formula  symmetry  theory  remark  excess enthalpy over a mechanical mixture of Imm2 InAl2As3 and Imm2 GaAl2As3 [meV atom⁻¹]
indium gallium aluminum arsenide (In3GaAl8As12)  Cm, no. 8  LDA  doubtful: it includes the strain energy of another functional's geometry  2.066